Calculated properties

Compound; Space group; System; Functional; Remark; Result
amorphous In-Zn oxide (In:Zn = 1:2); -; "Zn atom (neighbours O at 1.94, 1.99 and 2.01 Å; H at 1.68 Å; nearest metal Zn at 2.94 Å; 1.68 Å from the defect) at an O vacancy holding two H (charge +2; as one H on metal and a hydroxyl; the missing O was bonded to 2 In and 2 Zn; nearest metals Zn at 1.9 Å, In at 2.4 Å, Zn at 2.7 Å, In at 2.7 Å and Zn at 3.1 Å)"; DFT (r2SCAN); "not checked against measurements; a learned potential made the glass; without the cell's charged background, about 0.2 eV higher per unit of positive charge; with the core hole its sign may differ"; "initial-state zinc 1s core-electron binding energy minus its mean value in the film without defects 0.72 eV; initial-state Zn 1s core-level binding energy shift relative to the same atom in the defect-free structure 0.61 eV"
gas-phase dissociative ionization e⁻ + BMe3(PMe3) → BMe3 + PMe3⁺ + 2 e⁻; -; -; CCSD(T)//ωB97X-D3(BJ); not checked against measurements; thermochemical threshold at 0 K 8.58 eV
one Re adatom on a bare (010)-oriented NiSi surface (Pnma cell with its shortest axis along b); -; -; r2SCAN+rVV10; "the thin slab distorts; the surface is metastable, as it has a lower form"; "distance to the closest Si atom at the transition state for the easiest surface hop 2.29 Å; height above the topmost atom of the clean surface at the saddle point of the lowest-barrier hop 1.38 Å; Bader charge in the transition state (TS) of the easiest hop -0.66 e; Hirshfeld spin moment (absolute value) of the diffusing adatom at the top of the lowest hopping barrier 2.78 μ_B"
bare α-Al2O3(0001); -; "surface O atom (bonded to 3 Al, and to Si of the adsorbate; 0.2 Å below the adsorbate-free surface's top heavy atom) beside the adsorbed product of the step SiCl3* → SiCl2* + Cl* (earlier: Si2Cl6 dissociates at its bond to SiCl3; SiCl3 = trichlorosilyl), coverage 0.73 per nm²"; r2SCAN on r2SCAN+rVV10 geometries; the product may have lower forms; "ground-state partial charge on O from Bader analysis -1.68 e; O Bader charge (core-hole state, incl. hole charge) -0.99 e"
polar Pca2₁ HfO2 containing Y on 6.25% of cation sites together with compensating O-site vacancies on 1.56% of O sites; -; (111) film at -2% biaxial strain, one quasi-random Hf30Y2O63 cell, uniform polarization reversal with oxygen crossing the cation planes, through Pbcm; r2SCAN+rVV10; not checked against measurements; "polarisation switching barrier 150.7 meV per formula unit; end-point energy difference of the switching path (final minus initial) at fixed dopant arrangement 8.6 meV per formula unit; P_s along c (ΔP/2) 66.2 μC cm⁻²; out-of-plane spontaneous polarisation 39.4 μC cm⁻²"
single Au adatom on the Fe(100) surface; -; -; transition-state theory on RPBE; "the same calculation in r2SCAN+rVV10 missed its lab check on barriers; the prefactor is assumed, and may be tenfold off"; "Γ_ex per path for adatom exchange with a surface atom at 25 °C 0.013 s⁻¹; Γ_ex per path for adatom exchange with a surface atom at 100 °C 8.6 s⁻¹; Γ_ex per path for adatom exchange with a surface atom at 250 °C 14000 s⁻¹; Γ_ex per path for adatom exchange with a surface atom at 400 °C 880000 s⁻¹"
Si vacancy defect near the (001) Si/Al2O3 interface; -; 3.0 Å into the Si from interface 2, the lower (001) face of Si against Al2O3, at a site bonded to 4 Si; hybrid DFT (HSE06); "one site in one model; a nearby site is lower; a lower state of another sort isn't counted; a broken-symmetry spin state; this method missed its lab check"; "effective correlation energy U_eff at charge state +1 0.27 eV; effective correlation energy U_eff at charge state 0 0.66 eV"
reaction Mo(CH2CHCH2)Cp(CO)2* → Mo(cyclo[CCHCHCHCH])(CH2CHCH2)(CO)2* + H* on Mo(321) precovered with 10.8 NH per nm²; -; 1.67 nm² cell; harmonic transition-state theory on optB88-vdW//rev-vdW-DF2; "the same calculation in rev-vdW-DF2 missed its lab check on clean surfaces' barriers; an adsorbed state may be short-lived; it may split as it lands; the barrier may be far too high, as the top wasn't joined to the reactant; no saddle, as the path falls straight to the products; may be too fast, as any rise to the separated fragments isn't counted"; "log10 of the forward rate constant in s⁻¹ at 200 °C 5.0; log10 of the forward rate constant in s⁻¹ at 300 °C 6.1; log10 of the forward rate constant in s⁻¹ at 400 °C 6.8"
shorted thin-film capacitor of wurtzite-structured Al0.67Sc0.33N(0001) with Ti-terminated TiN(111) as top and bottom electrodes; -; 8 cation planes thick, ordered alloy with zigzag chains of the rarer cation, rock-salt TiN strained to fit the film, abrupt single-domain model, with Hf in place of all the outermost cations at its top interface, at the top electrode; RPBE on r2SCAN+rVV10 geometries; "the same calculation in r2SCAN+rVV10 missed its lab check; the electrode is strained by up to 5.6%; includes any change in the interface's bonding"; change in electron Schottky barrier height on polarization reversal (P away from minus toward the electrode) -0.13 eV
W on Ru(0001)-supported pseudomorphic bilayer Ag (one adatom); -; -; RPBE; "the same calculation in r2SCAN+rVV10 missed its lab check on metal adatoms; the adatom is only metastable, as it can enter the surface; a lower site may have been missed; the adatom is metastable, as it's lower once it enters or rearranges the surface; the adatom is partly embedded, or the surface buckles under it; the added element's arrangement is assumed"; atomic adsorption energy with respect to the isolated atom (negative means binding) -3.045 eV
dissociation step *SiICH2CHCH2 → *CH2CHCH2 + *SiI on the (110) facet of CoSi2 terminated by both Co and Si; -; -; rev-vdW-DF2; -; "carbon-silicon distance in the activated complex (bond being broken) 1.98 Å; ν‡ (magnitude of the imaginary frequency, fixed slab) 15 1/cm; transition-state net Bader charge of the adsorbate -0.70 e; ZPE difference between transition state and initial state -0.05 eV"
the aqueous cleavage of the Al-P bond of AlCl2(H2O)-PH2 (a cluster model of AlP) by acid hydrolysis with H3O⁺; -; 3 further explicit waters, etchant at 1 mol/L, hydrolysis; PBE0-D3(BJ)/SMD//B3LYP-D4; "this method missed its lab check; the vibrations don't confirm a saddle; includes the metal's uptake of water; the metal may hold too few waters"; Gibbs energy of the Al–P cleavage transition state (TS2) at 25 °C measured from the reactants at infinite separation -50.7 kJ/mol
tungsten hemicarbide (W2C); P-31m, trigonal; platinum diffusion via vacancies, on W's site, paired with a vacancy of W; DFT (r2SCAN); "not checked against measurements; activation energies built on it missed their lab check"; migration energy for three-dimensional diffusion 2.89 eV
insertion channel of the gas-phase SiHCl + Ta(CH3)3Cl2 reaction leading to Ta(SiHCl2)(CH3)3Cl; -; -; collision theory for hard spheres 5 Å across; "not checked against measurements; no saddle was found, and the real rate may be far lower; may be far slower at low pressure"; "log10 k_∞ at 100 °C (upper limit, k_∞ in cm³ molecule⁻¹ s⁻¹) -9.5; log10 k_∞ at 200 °C (upper limit, k_∞ in cm³ molecule⁻¹ s⁻¹) -9.5; log10 k_∞ at 300 °C (upper limit, k_∞ in cm³ molecule⁻¹ s⁻¹) -9.4; log10 k_∞ at 400 °C (upper limit, k_∞ in cm³ molecule⁻¹ s⁻¹) -9.4"
aluminium (Al); Fm-3m, cubic; randomly distributed substitutional S on Al sites, 2.9 per 100 lattice sites; DFT (PBEsol); many defects may have changed form on relaxing; DOS at E_F 0.39 states/(eV atom)
gaseous Ga(SiCl3)Cl2; -; name: dichloro(trichlorosilyl)gallium; binary-encounter-Bethe (BEB) theory on G0W0 levels//ωB97X-D3(BJ); not checked against measurements; "k_iz (Maxwellian, T_e = 2 eV) 3.5e-16 m³/s; k_iz (Maxwellian, T_e = 3 eV) 3.6e-15 m³/s; k_iz (Maxwellian, T_e = 5 eV) 2.7e-14 m³/s; k_iz (Maxwellian, T_e = 10 eV) 1.5e-13 m³/s"
single iridium adatom at an A-type step, with its square microfacet, on Hf(0001); -; -; transition-state theory on r2SCAN+rVV10 with PBEsol's prefactor; "this method missed its lab check on barriers; the program warned about an electronic state; the slab's magnetism may be an artefact; the prefactor is assumed, and may be tenfold off"; "hopping rate per path for step descent at 25 °C 0.025 s⁻¹; hopping rate per path for step descent at 100 °C 17 s⁻¹; hopping rate per path for step descent at 250 °C 28000 s⁻¹; hopping rate per path for step descent at 400 °C 1.7e+06 s⁻¹"
amorphous mixed oxide of indium, gallium and zinc in the atomic proportions 10:1:1; -; "11 O atoms (those within 4 Å of the defect) at an O vacancy (charge +2; the missing O was bonded to 3 In and 1 Zn; nearest metals In at 2.0 Å, Zn at 2.2 Å, In at 2.2 Å, In at 2.9 Å and Zn at 3.1 Å)"; DFT (r2SCAN); "not checked against measurements; a learned potential made the glass; includes a lasting rearrangement of the glass; without the cell's charged background, about 0.2 eV higher per unit of positive charge"; mean O 1s ΔBE (initial state, same atoms, defective minus defect-free) 0.27 eV
the gas-phase dissociative ionization e⁻ + Zr(NMe2)3(OSiH3) → Zr(NMe2)2(OSiH3)⁺ + NMe2 + 2 e⁻; -; -; ωB97M-V//ωB97X-D3(BJ); not checked against measurements; thermochemical threshold at 0 K 9.38 eV
O vacancy in amorphous In–Zn–O with a cation ratio In:Zn of 1:3; -; -; HSE06 + transition-state theory with r2SCAN prefactors; "a learned potential made the glass; not checked against measurements"; σ(E_a) of the defect diffusivity across samples, q = +2, T = 100–400 °C 0.20 eV
hydroxylated monoclinic ZrO2(-111) surface (4.5 bridging OH/nm²); -; "surface O atom (bonded to Zr, and to Zr of the adsorbate; accepting an H bond from O; 0.4 Å above the adsorbate-free surface's top heavy atom) beside the adsorbed product of the step O-Zr(C5H5)(NMe2)2* → O-ZrH(C5H5)(NMe2)* + MeN=CH2 (earlier: ZrCp(NMe2)3 binds at O-H and loses NMe2 as HNMe2), coverage 0.75 per nm²"; r2SCAN on r2SCAN+rVV10 geometries; the product may have lower forms; "ground-state partial charge on O from Bader analysis -1.23 e; O Bader charge (core-hole state, incl. hole charge) -0.76 e"
polar orthorhombic (Pca21) HfO2 with Y on 6.25% of the cation sites and W on 3.12% of the cation sites; -; stress-free, one quasi-random Hf29Y2WO64 cell; hybrid DFT (HSE06); not checked against measurements; "cell parameter a 5.259 Å; unit-cell parameter b 5.049 Å; unit-cell edge c 5.076 Å"
clean m-HfO2(-111); -; "surface O atom (bonded to H and 2 Hf; 0.1 Å above the adsorbate-free surface's top heavy atom) beside reacted benzotriazole (split into C6H4N3 (on Hf) and H (on O)), coverage 0.76 per nm²"; HSE06 ΔSCF on r2SCAN+rVV10 geometries; "its lab check passed, but had no case like this; other products may be lower"; "O 1s binding energy (referenced to the vacuum level of the adsorbate-free surface, calibrated to one measured line) 536.98 eV; binding energy offset of the oxygen 1s photoemission peak from the substrate's own peak 1.49 eV"
clean Ta(110); -; ordered monolayer of the thiol C6H5F9S (R-SH → RS* + ½ H2, R = 1H,1H,2H,2H-perfluorohexyl), 2.61 molecules per nm², 1 per cell; optB88-vdW on rev-vdW-DF2 geometries; "not checked against measurements; noisy by about 0.05 eV"; work function of the unfunctionalized surface 4.99 eV
ordered Hf0.5Zr0.5O2; Pc, monoclinic; N_O–N_O, polar orthorhombic phase, Hf and Zr in alternate (001) planes, charge +3, spin 1/2, on the O site with 2 Hf and 1 Zr at a mean 2.11 Å and the O site with 2 Hf and 2 Zr at a mean 2.19 Å, about C1 symmetry, nucleus: N with 1 N at 1.17 Å, 2 Hf at 2.26 to 2.70 Å and 1 Zr at 2.42 Å, part of the defect and with the most spin; hybrid DFT (HSE06); -; "principal component of A(¹⁴N) with the smallest absolute value -15.0 MHz; ¹⁴N A-tensor eigenvalue of intermediate magnitude -16.6 MHz; largest-magnitude principal value of the ¹⁴N hyperfine tensor 59.5 MHz; core contribution to A_iso(¹⁴N) -25.2 MHz"
cubic gallium monophosphide; -; Bi_P center, in the growth that favours it most, with chemical potentials relative to the elements of -0.05 eV for Bi and -1.05 eV for P; r2SCAN with HSE06 band edges; "the defect may not keep this charge in a larger cell; not checked against measurements"; E_form at the VBM (q = +2) 1.26 eV
LaF3 surface with (0001) orientation; -; ligand transfer F* + B(OCH3)3 → OCH3* + BF(OCH3)2, which hands OCH3 to a top La atom (originally bonded to 9 F), 1.33 nm² cell; HSE06-D3(BJ)//r2SCAN+rVV10; "r2SCAN+rVV10 missed its lab check on barriers; a higher saddle may lie on the way; a lower path may exist; the saddle covers only a later part of the step"; "intrinsic activation energy (relative to the adsorbed reactant) 1.25 eV; energy of the transition state relative to the isolated reactants 0.03 eV"
non-crystalline CaMgSi2O6; -; reaction Si-O + NH3 → Si-NH2 + H-O of one molecule with one Si-O bond, at one 1.68 Å bond picked as typical, with the attacked Si bonded to 4 O, and the leaving O to 2 Si and 1 Mg at angles of 96° and 126° to the bond, in the product; r2SCAN+rVV10; "a learned potential made the glass; other bonds change too"; "net charge on the attacked Si by Bader partitioning 3.18 e; Bader charge on the leaving O atom -1.52 e; Bader charge on the N atom of the molecule -1.67 e; q_Bader(transferred H) 0.66 e"
sandwich of non-crystalline ZrO2 between TiN(001) slabs (oxygen content raised by 5.2 atoms per nm²); -; "Ti atom (bonded to 5 N at 2.00 to 2.16 Å and 1 F at 2.10 Å; bonded to the added F; in the electrode's outer plane) at F on O's site (1.9 Å into the amorphous ZrO2 from the electrode's outer plane) in a stack"; LAK ΔSCF on r2SCAN geometries; "atoms' shifts narrowly missed their lab check; one small model of the interface"; "Ti 2p3/2 BE (vs. E_F, calibrated to one measured line) 455.48 eV; Ti 2p core-level shift relative to the mean binding energy inside the defect-free electrode 0.52 eV"
α-cristobalite SiO2(101) with a single-silanol density of 4.9 nm⁻²; -; "reaction O-GaMe2* + Me2NNH2 → O-GaMe(NHNMe2)* + CH4 (co-reactant's ligand exchange; following O-H* + GaMe3 → O-GaMe2* + CH4; the grafted Ga is bonded to one O and one OH of the surface), 1.63 nm² cell"; rev-vdW-DF2//r2SCAN+rVV10; r2SCAN+rVV10 missed its lab check on barriers; "E_a (from the adsorbed state) 1.19 eV; ΔE‡ relative to separated reactants -0.03 eV; back-reaction barrier from the surface-bound products 0.77 eV"
wurtzite aluminium nitride; -; S_N–Ge_Al, charge -1, spin 1/2, about Cs symmetry, nucleus: N with 4 Al at 1.86 to 1.92 Å, 3.11 Å from the atom with the most spin, mean of 2 alike; hybrid DFT (HSE06); -; "principal component of A(¹⁴N) with the smallest absolute value 7.67 MHz; ¹⁴N A-tensor eigenvalue of intermediate magnitude 7.70 MHz; largest-magnitude principal value of the ¹⁴N hyperfine tensor 9.95 MHz; core contribution to A_iso(¹⁴N) -0.49 MHz"
cubic indium monophosphide; F-43m, cubic; Si_In center, charge +1, Td symmetry; PBEsol at r2SCAN's lattice; further local modes may be missing; ⟨d(Si–P)⟩ (defect Si, 4 neighbors, 64-site cell, 1 k-point) 2.323 Å